Simulation summary

crystal	space group	method	result
cubic Al4NbSc	F-43m	RPA@r²SCAN	energy of formation -0.43 eV per atom
RbHgInF6	P312	SevenNet-0 (machine-learned potential)	energy of formation -2.23 eV per atom
monoclinic ScLuSi2O7	C2	PBEsol	bulk modulus 157 GPa
orthorhombic Ga3Ag4Y2Si	Amm2	r2SCAN	density 7.312 g/cm³; mean distance to the nearest neighbour 2.615 Å; lattice constant a 5.983 Å; lattice constant b 5.960 Å; lattice constant c 10.78 Å; mean distance from Si to its 5 nearest neighbours 2.528 Å